First-principles data

## GeSiO4 (space group Pmn21), +4.5% shear strain between [001] and [100]
DFT-r2SCAN results
directional harmonic mean hole mass ⟨1/mh*⟩⁻¹: 1.289 mₑ
strain-induced change in total energy: 10.49 meV per atom
τ_shear: 8.732 GPa

## rhombohedral ScBiFe2O6 (space group R3, rhombohedral)
DFT-r2SCAN results
remark: doubtful
directional harmonic mean hole mass ⟨1/mh*⟩⁻¹: 1.501 mₑ

## monoclinic Ge2HfN4 (space group Pm, monoclinic), +4.5% biaxial strain in the (010) plane
DFT-PBE results
remark: doubtful
directional harmonic mean hole mass ⟨1/mh*⟩⁻¹: 1.458 mₑ

## rutile tin dioxide (space group P42/mnm, tetragonal)
DFT (LDA) results
directional harmonic mean hole mass ⟨1/mh*⟩⁻¹: 1.400 mₑ

## monoclinic InAlO3 (space group C2/m, monoclinic), at 2 GPa
DFT-PBE results
remark: doubtful
directional harmonic mean hole mass ⟨1/mh*⟩⁻¹: 4.956 mₑ

## orthorhombic lanthanum gallate (space group Imma, orthorhombic), +0.75% uniaxial strain along [001]
PBE+D3 results
remark: doubtful
directional harmonic mean hole mass ⟨1/mh*⟩⁻¹: 1.503 mₑ

## rhombohedral Sc2GaAlO6 (space group R3, rhombohedral), +3% biaxial strain in the (0001) plane
MS2 results
directional harmonic mean hole mass ⟨1/mh*⟩⁻¹: 1.058 mₑ

## monoclinic SnGeSiS6 (space group Cc, monoclinic), at 2 GPa
DFT-PBE results
remark: doubtful
directional harmonic mean hole mass ⟨1/mh*⟩⁻¹: 1.069 mₑ

## β-quartz germanium dioxide
revPBE results
remark: doubtful
directional harmonic mean hole mass ⟨1/mh*⟩⁻¹: 3.323 mₑ

## Hf3ZrO8 (space group C2/c)
DFT-PBEsol results
remark: doubtful
directional harmonic mean hole mass ⟨1/mh*⟩⁻¹: 1.236 mₑ

## rhombohedral B4N3P (space group R-3m, rhombohedral), +3% shear strain between [1-100] and [11-20]
r2SCAN+D3(BJ) results
remark: doubtful
directional harmonic mean hole mass ⟨1/mh*⟩⁻¹: 1.031 mₑ

## SnPb4SeTe4 (space group R3m)
rev-vdW-DF2 results
remark: doubtful
directional harmonic mean hole mass ⟨1/mh*⟩⁻¹: 0.101 mₑ

## orthorhombic Zn3SSe2 (space group Cmc21, orthorhombic), -4.5% biaxial strain in the (100) plane, other dimensions held
GLLB-SC results
directional harmonic mean hole mass ⟨1/mh*⟩⁻¹: 0.377 mₑ

## SiSn (space group F-43m)
WC results
directional harmonic mean hole mass ⟨1/mh*⟩⁻¹: 0.081 mₑ

## rhombohedral Ga3Al2N5 (space group R3m, rhombohedral)
DFT (LDA) results
directional harmonic mean hole mass ⟨1/mh*⟩⁻¹: 0.560 mₑ

## orthorhombic ScGaO3 (space group Pnma, orthorhombic)
DFT-PBEsol results
remark: doubtful
directional harmonic mean hole mass ⟨1/mh*⟩⁻¹: 1.375 mₑ